Computed values

- Ni$_3$Sn$_4$ (001) grown on Co$_2$MnSn (110): r2SCAN+rVV10 work per unit area to separate the interface into two free surfaces 2.46 J m-2, shortest distance across the interface 2.56 Å, work function of Ni$_3$Sn$_4$ minus that of Co$_2$MnSn -0.145 eV
- 2D heterostructure YOBr/PtO$_2$: r2SCAN+rVV10 with HSE06 band edges (remark: this method failed a lab check: barrier for holes) valence-band offset (PtO$_2$ minus YOBr) -0.196 eV